First-principles data

HSE06 hybrid DFT run on Pb2ZrTiO6 (PZT 50/50) (space group R3m, #160), C interstitial (C_i) finished: minimum C–O interatomic distance in charge state +4 = 1.27 angstrom, minimum C–O interatomic distance in charge state -2 = 1.42 angstrom
HSE06 hybrid DFT run on tetragonal zirconia, C atom occupying a Zr lattice site (C_Zr) finished: minimum C–O interatomic distance in charge state +4 = 1.26 angstrom, off-center distance of the C dopant, charge state +4 = 1.34 angstrom, minimum C–O interatomic distance in charge state +2 = 1.26 angstrom, off-center distance of the C dopant, charge state +2 = 1.28 angstrom, minimum C–O interatomic distance in charge state 0 = 1.29 angstrom, off-center distance of the C dopant, charge state 0 = 0.74 angstrom
HSE06 hybrid DFT run on B-niobium pentoxide (space group C2/c, #15), C atom occupying a Nb lattice site (C_Nb) finished: minimum C–O interatomic distance in charge state +3 = 1.27 angstrom, off-center distance of the C dopant, charge state +3 = 1.60 angstrom, minimum C–O interatomic distance in charge state -1 = 1.23 angstrom, off-center distance of the C dopant, charge state -1 = 1.17 angstrom
r2SCAN meta-GGA run on WO3 (space group P21/c), interstitial C (remark: this charge state isn't settled) finished: minimum C–O interatomic distance in charge state +3 = 1.27 angstrom
DD-RSH-CAM run on trigonal yttrium oxyfluoride, C atom occupying an Y lattice site (C_Y) finished: minimum C–O interatomic distance in charge state +1 = 1.25 angstrom, off-center distance of the C dopant, charge state +1 = 1.32 angstrom, minimum C–O interatomic distance in charge state -1 = 1.29 angstrom, off-center distance of the C dopant, charge state -1 = 1.53 angstrom, minimum C–O interatomic distance in charge state -3 = 1.26 angstrom, off-center distance of the C dopant, charge state -3 = 1.97 angstrom
r2SCAN meta-GGA run on ferroelectric orthorhombic hafnium oxide, C atom occupying a Hf lattice site (C_Hf) (remark: this charge state isn't settled) finished: minimum C–O interatomic distance in charge state -4 = 1.31 angstrom, off-center distance of the C dopant, charge state -4 = 2.09 angstrom
DD-RSH-CAM run on β-Ga2O3 (space group C2/m), interstitial C finished: minimum C–O interatomic distance in charge state +4 = 1.23 angstrom, minimum C–O interatomic distance in charge state +2 = 1.24 angstrom, minimum C–O interatomic distance in charge state 0 = 1.24 angstrom
DD-RSH-CAM run on hexagonal lanthanum oxide (space group P-3m1, #164), C interstitial (C_i) finished: minimum C–O interatomic distance in charge state +4 = 1.26 angstrom, minimum C–O interatomic distance in charge state +2 = 1.25 angstrom, minimum C–O interatomic distance in charge state 0 = 1.30 angstrom, minimum C–O interatomic distance in charge state -1 = 1.36 angstrom, minimum C–O interatomic distance in charge state -2 = 1.38 angstrom
r2SCAN meta-GGA run on yttrium aluminum garnet (YAG), C atom occupying an Y lattice site (C_Y) finished: minimum C–O interatomic distance in charge state -2 = 1.34 angstrom, off-center distance of the C dopant, charge state -2 = 1.24 angstrom, minimum C–O interatomic distance in charge state -3 = 1.51 angstrom, off-center distance of the C dopant, charge state -3 = 1.19 angstrom
r2SCAN meta-GGA run on MgO (magnesium oxide), C atom occupying an O lattice site (C_O) finished: minimum C–O interatomic distance in charge state +4 = 1.47 angstrom, off-center distance of the C dopant, charge state +4 = 1.76 angstrom, minimum C–Mg interatomic distance in charge state +1 = 2.25 angstrom, off-center distance of the C dopant, charge state +1 = 0.00 angstrom
r2SCAN meta-GGA run on HfSiO4 (hafnium silicate) (space group I41/amd, #141), C atom occupying a Si lattice site (C_Si) (remark: this charge state isn't settled) finished: minimum C–O interatomic distance in charge state +2 = 1.26 angstrom, off-center distance of the C dopant, charge state +2 = 0.53 angstrom, minimum C–O interatomic distance in charge state +1 = 1.29 angstrom, off-center distance of the C dopant, charge state +1 = 0.57 angstrom
DD-RSH-CAM run on tetragonal lead titanate (space group P4mm, #99), C interstitial (C_i) finished: minimum C–O interatomic distance in charge state +4 = 1.25 angstrom, minimum C–O interatomic distance in charge state +3 = 1.25 angstrom, minimum C–O interatomic distance in charge state -1 = 1.33 angstrom, minimum C–O interatomic distance in charge state -2 = 1.40 angstrom